When Mn on Ga's site next to interstitial H in wurtzite GaN (space group P63mc) (charge 0, spin 5/2, about C3v symmetry, nucleus: Ga with 4 N at 1.90 to 1.96 Å, 3.28 Å from the atom with the most spin, mean of 6 alike) is calculated with PBEsol on HSE06 geometries, the ⁶⁹Ga quadrupole coupling constant is -9.29 MHz and the Voronoi spin population of the atom is 0.014 electrons.